Compound & Space group & System & Method & Remark & Result & experiment \\
\hline
Bi3Ba4NaO & I4/mcm & +1% uniaxial deformation along [001] & PBEsol & - & energy relative to the unstrained cell 0.394 meV/atom; uniaxial stress, positive in tension 0.383 GPa & - \\
AlGa2ScO6 & P-6m2 & - & PBE & - & formation energy -2.36 eV/atom & - \\
VCr4N5 & R-3m & - & PET-OMat-S (machine-learned potential) & - & formation energy -0.56 eV/atom & - \\
Al2Ga2InP5 & Cm & - & LDA & - & formation energy -0.43 eV/atom & - \\
GeSi2O6 & C222 & +1% biaxial strain in the (010) plane & SevenNet-l3i5 (machine-learned potential) & - & volume 15.0 Å³/atom & - \\
rhombohedral GeSe & R3m & - & LDA & - & computed band gap 0.26 eV & GeSe (orthorhombic): band gap 1.2 eV (approximate value) \\
MnWB8 & P2/m & fixed CrMnB8 cell & PBEsol & - & net magnetic moment 0.05 μB/atom & - \\
zinc-blende AlP & F-43m & (111) in-plane biaxial strain of +1.6% & PBE & - & mean electron effective mass 0.34 m_e & - \\
VGaCu2Se4 & I-4 & fixed Cu2GaAlSe4 cell & PBE+U & - & largest spin moment on one atom 1.932 μB & - \\
GdYBi2 & R-3m & - & PBE & - & formation energy -0.92 eV/atom & - \\
TiIr3O8 & Cmmm & +2% uniaxial strain along [001], other dimensions held & RPBE & - & density of states within about 0.4 eV of the Fermi level 0.421 states/eV per atom & - \\
SnBi2CdS6 & - & free-standing 2D crystal & HSE06 & doubtful & electron affinity 5.25 eV & - \\
MgZn4CdTe6 & C2 & - & PBE0@PBE & - & computed band gap 2.84 eV & - \\
Ge2SnSiO8 & Immm & (010) in-plane biaxial strain of -0.8% & rigid-ion Morse (force field) & - & energy relative to the unstrained cell 2.230 meV/atom; mean in-plane stress, positive in tension -4.611 GPa & - \\
YFeS3 & Pm-3m & - & PBE & - & density of states within about 0.2 eV of the Fermi level 0.823 states/eV per atom; spin polarisation near the Fermi level -70.62 %; largest spin moment on one atom 2.277 μB & - \\
WSe2 & - & free-standing 2D crystal & PBE & - & work function 4.98 eV & - \\